Compound & Case & Functional & Remark & Solute segregation energy, referenced to a substitutional site in bulk WSi$_{2}$ (negative values favour segregation) [eV] \\
\hline
substitutional Co on the W sublattice at the (211) twin boundary in C11b WSi$_{2}$ & solute swapped for a W atom 1.6 Å from the plane of the boundary, one per 0.85 nm² of boundary area & r2SCAN & not checked against measurements & -0.78 \\